According to RPBE//rev-vdW-DF2, cyclo[C(CHCH3)CHCHCHCH]* + O* → cyclo[C(CHCH2)CHCHCHCH]* + OH* on Ru(10-11) (remark: not checked against measurements) has a reaction energy (each species adsorbed separately) of 0.35 eV.
At the rev-vdW-DF2 level, the reaction CH3CH* + O* → CH3C* + OH* on Mo(110) (remark: not checked against measurements) shows a reaction energy (each species adsorbed separately) of 0.37 eV.